the reaction MoF5* + Si* → MoF4* + SiF* on Si-terminated tetragonal MoSi2(112) by rev-vdW-DF2 (remark: this method missed its lab check; further bonds break past the saddle) → ΔE‡ from the separately adsorbed reactants 0.55 eV
elementary step MoO2Cl2* + Al* → MoO2Cl* + AlCl* on Mo(321) by RPBE//rev-vdW-DF2 (remark: the barrier may be too low, as DFT didn't follow the whole path) → ΔE‡ from the separately adsorbed reactants 0.43 eV
the reaction Si2H6* + F* → SiH3SiH2* + HF* on Si-terminated C49-TiSi2(021) (axes a < c < b) by optB88-vdW//rev-vdW-DF2 (remark: the same calculation in rev-vdW-DF2 missed its lab check; a lower path, on which other bonds change too, may exist) → ΔE‡ from the separately adsorbed reactants 1.42 eV
H2O* + O* → 2 OH* on the Si-terminated Mo3Si(110) surface by rev-vdW-DF2 (remark: this method missed its lab check; a lower minimum lies just before the saddle; the top lies below the separated reactants or products) → ΔE‡ from the separately adsorbed reactants -0.20 eV
H* + WBr5* → HBr* + WBr4* on Si-terminated tetragonal WSi2(112) by optB88-vdW//rev-vdW-DF2 (remark: the same calculation in rev-vdW-DF2 missed its lab check) → ΔE‡ from the separately adsorbed reactants 1.93 eV
the reaction SiH4* + Cl* → SiH3* + HCl* on Si-terminated NiSi2(111) by rev-vdW-DF2 (remark: this method missed its lab check; only an estimate, as no saddle converged) → ΔE‡ from the separately adsorbed reactants 1.29 eV
Cl transfer from TiCpCl3* to AlCl2* to form TiCpCl2* and AlCl3* on Al-terminated Al3Ti(110) by rev-vdW-DF2 (remark: this method missed its lab check; the path may rise further; only an estimate, as no saddle converged) → ΔE‡ from the separately adsorbed reactants 0.13 eV
AlH(CH3)2Cl* + Cu* -> Al(CH3)2Cl* + CuH* step on the Al-terminated θ-CuAl2(001) slab by rev-vdW-DF2 (remark: this method missed its lab check; an adsorbate has partly split; the surface itself rearranges) → ΔE‡ from the separately adsorbed reactants 0.47 eV
elementary step RhCl(CO)2* + O* → RhCl(CO)* + CO2* on Rh(111) by r²SCAN+rVV10//rev-vdW-DF2 (remark: the same calculation in rev-vdW-DF2 missed its lab check; the saddle is only one stage's, and another may be higher; a lower path, on which other bonds change too, may exist; DFT didn't follow the whole path; the slab's lower magnetic state isn't used) → ΔE‡ from the separately adsorbed reactants 1.86 eV
elementary step acac* + N2H4* -> Hacac* + NH2NH* on the Ir(111) surface, Hacac: acetylacetone (enol), acac: acetylacetonate by rev-vdW-DF2 (remark: this method missed its lab check) → ΔE‡ from the separately adsorbed reactants 0.17 eV
reaction Ru(chd)(CO)3* + O* → Ru(chd)(CO)2* + CO2* on Ru(10-11), chd: 1,3-cyclohexadiene by RPBE//rev-vdW-DF2 (remark: only an estimate, as no saddle converged) → ΔE‡ from the separately adsorbed reactants 1.64 eV
the reaction N2H4* + F* → NH2NH* + HF* on W(110) by RPBE//rev-vdW-DF2 (remark: a lower minimum lies just before the saddle) → ΔE‡ from the separately adsorbed reactants 0.68 eV
the reaction CCHCHC* + O* → CCHCC* + OH* on Co(0001) by rev-vdW-DF2 (remark: this method missed its lab check) → ΔE‡ from the separately adsorbed reactants 1.83 eV
reaction RuO(OH)* + H* → RuO* + H2O* on Al-terminated RuAl(100) by optB88-vdW//rev-vdW-DF2 (remark: the same calculation in rev-vdW-DF2 missed its lab check; a lower path, on which other bonds change too, may exist; only an estimate, as no saddle converged) → ΔE‡ from the separately adsorbed reactants 1.24 eV
surface reaction RhF2(ads) + H(ads) → RhF(ads) + HF(ads) on Al/Rh-terminated RhAl(110) by optB88-vdW//rev-vdW-DF2 (remark: the same calculation in rev-vdW-DF2 missed its lab check; only an estimate, as no saddle converged; further bonds break past the saddle) → ΔE‡ from the separately adsorbed reactants 1.45 eV
the reaction Al(N(CH3)2)2* + TiBr4* → Al(N(CH3)2)2Br* + TiBr3* on Al-terminated γ-TiAl(110) by optB88-vdW//rev-vdW-DF2 (remark: the same calculation in rev-vdW-DF2 missed its lab check; the program warned about an electronic state; close to its periodic image, so may depend on the cell's size; a lower minimum lies just before the saddle) → ΔE‡ from the separately adsorbed reactants 0.23 eV
H2O* + O* → 2 OH* on the Si-terminated TaSi2(10-12) surface by optB88-vdW//rev-vdW-DF2 (remark: the same calculation in rev-vdW-DF2 missed its lab check; the surface itself rearranges) → ΔE‡ from the separately adsorbed reactants 0.21 eV
surface reaction Si3H8* + Cl* → SiH3SiH2SiH2* + HCl* on the Ru/Si-terminated (110) surface of CsCl-type RuSi by optB88-vdW//rev-vdW-DF2 (remark: the same calculation in rev-vdW-DF2 missed its lab check; an adsorbate has partly split) → ΔE‡ from the separately adsorbed reactants 1.19 eV
*Al(CH3CH(CH2)CH3)3Br + *ScBr2 → *Al(CH3CH(CH2)CH3)2Br + *Sc(CH3CH(CH2)CH3)Br2 over Al3Sc(111) (Al/Sc-terminated) by RPBE//rev-vdW-DF2 (remark: the saddle is only one stage's, and another may be higher; DFT didn't follow the whole path) → ΔE‡ from the separately adsorbed reactants 0.23 eV
the reaction Ti(NH)F3* + H* → Ti(NH)F2* + HF* on N/Ti-terminated TiN(100) by r²SCAN+rVV10//rev-vdW-DF2 (remark: the same calculation in rev-vdW-DF2 missed its lab check; freeing the products takes more than this barrier; only an estimate, as no saddle converged; a reactant or product has no intact minimum) → ΔE‡ from the separately adsorbed reactants 2.01 eV
the reaction TaCl5* + H* → TaCl4* + HCl* on Al-terminated Al3Ta(110) by r²SCAN+rVV10//rev-vdW-DF2 (remark: the same calculation in rev-vdW-DF2 missed its lab check; only an estimate, as no saddle converged) → ΔE‡ from the separately adsorbed reactants 1.06 eV
the reaction CHCHCCHCHO* + O* → CHCHCCHCO* + OH* on Cu(111) by rev-vdW-DF2 (remark: this method missed its lab check) → ΔE‡ from the separately adsorbed reactants 1.12 eV
reaction AlH(CH3)2Cl* + Ir(CO)3* → Al(CH3)2Cl* + IrH(CO)3* on the Al/Ir-terminated IrAl(110) surface by optB88-vdW//rev-vdW-DF2 (remark: the same calculation in rev-vdW-DF2 missed its lab check; a bond is so stretched that an adsorbate may be little more than its pieces) → ΔE‡ from the separately adsorbed reactants 1.05 eV
reaction CoCl* + H* → Co* + HCl* on Co/Si-terminated CoSi(100) by RPBE//rev-vdW-DF2 (remark: the saddle is mainly another motion than the bond's breaking) → ΔE‡ from the separately adsorbed reactants 1.70 eV